When the (010) Bi1 Ga1 Zr2 surface (Amm2) (d_slab = 3.9 Å) is calculated with PBE, the work function φ is 4.00 eV. We ran PBEsol on the (100) surface plane of HfGeO4 (hafnium germanate) (Cmmm) (d_slab = 9.8 Å) and found that its surface energy is 1.09 J m⁻². We ran PBEsol on the (010) m-hafnium dioxide surface (d_slab = 5.2 Å) and found that its E_vac − E_VBM is 3.87 eV. When neutral antisite iridium on the calcium sublattice in C15 CaIr2 (24 atoms per supercell) is calculated with PBEsol, the density of states N(E) averaged over approximately EF ± 0.4 eV is 0.950 states/eV per atom. When Ge6 Pb1 Sn1 Te8 (Cm) is calculated with r2SCAN, the calculated band gap is 0.64 eV. We ran HSE06+D3(BJ) on wurtzite AlP (P63mc) and found that its calculated band gap is 2.68 eV. When AlP (cubic, F-43m) is measured, the band gap is 2.42 eV. When an isolated sheet of orthorhombic chromium diiodide (1 layer thick) is calculated with LDA (remark: doubtful: it relaxed to a cell whose proportions differ from the given one's by over 8%), the ΔEf is -0.53 eV per atom. When bismuth at the selenium position (site 2 of 3) in Cd4 S1 Se3 (P3m1) (on 1 of 12 sublattice sites) is calculated with MACE-MPA-0 (machine-learned potential), the substitution energy is 2.02 eV. We ran r2SCAN on the (001) surface of HfZr2N3 (I4/mmm) (13.8 Å film) and found that its work function φ is 2.02 eV. When the (010) surface of Ca2SnGe (Amm2) (7.1 Å film) is calculated with PBE, the density of states N(E) averaged over approximately EF ± 0.2 eV is 0.659 states/eV per atom. We ran PBEsol on a neutral carbon vacancy (next to 6 Ta) in C3 Nb1 Ta2 (P-3m1) (24-atom supercell, referenced to the pure elements) (remark: doubtful: it includes the strain energy of another functional's geometry) and found that its defect formation energy is 0.77 eV. We ran optB86b-vdW on Mo1 Se1 Te1 (C2/m) and found that its directional harmonic mean hole mass ⟨1/mh*⟩⁻¹ is 1.560 m_e. When Ta substituting for Zr in Hf2ZrBC2 (P3m1) (1 in 4) is calculated with LDA (remark: doubtful: it includes the strain energy of another functional's geometry), the substitution energy is -0.24 eV. We ran HSE06@PBE on a sheet of Sb2Se2Te (R3m) (2 layers) (remark: doubtful) and found that its E_vac − E_VBM is 4.61 eV. We ran PET-MAD-S 1.6 (machine-learned potential) on a neutral germanium vacancy (site 6 of 6) in Ge2 Se1 Te1 (P3m1) (36-atom supercell, referenced to the pure elements) and found that its defect formation energy is 0.10 eV. When bismuth at the tellurium position (next to 3 Nb) in Nb1 S2 Te2 W1 (P3m1) (doped with 25% bismuth) is calculated with LDA (remark: doubtful), the density of states N(E) averaged over approximately EF ± 0.4 eV is 0.419 states/eV per atom.